First-principles data

crystal; symmetry; method; volume [Å³/atom]
Sn3PbSe4; #221; r²SCAN; 27.8